First-principles data

GaN(10-10) with NH2 on every surface Ga and H on every surface N, one per atom, reaction NH2* + H2S → SH* + NH3 (surface group's replacement), 0.99 nm² cell by r2SCAN+rVV10 (remark: not checked against measurements) => reactant adsorption energy (negative if bound) -0.41 eV, reaction energy with both reactants and products at infinite separation -0.52 eV, reaction energy ΔE, separated reactants → separated products, at the most favorable site found -0.68 eV, reaction energy from separated reactants to adsorbed products, before desorption -0.91 eV, ΔE_des of the gaseous product 0.39 eV
cubic copper(I) oxide (Cu2O) (Pn-3m), germanium dopant on a copper site by HSE06 (remark: spin-orbit coupling matters here, and is left out) => E(1+/1−) - E_VBM 1.40 eV, E_CBM - E(1+/1−) 0.63 eV